MgWRh₂ (Cmmm, No. 65) / r2SCAN meta-GGA / DOS near E_F (about ±0.4 eV): 0.566 states/eV per atom
ZrTaAu (P4/nmm, No. 129) / DFT (PBEsol) / DOS near E_F (about ±0.4 eV): 0.810 states/eV per atom / highest phonon frequency at q = 0 for the cell used in the calculation: 201.1 cm^-1